Al(acac)Cl adsorbed on Al/Cu-terminated θ-CuAl2(101), acac: acetylacetonate by rev-vdW-DF2 => largest C-O bond length inside the adsorbate 1.48 Å, Al–Cl bond length in the adsorbate 2.12 Å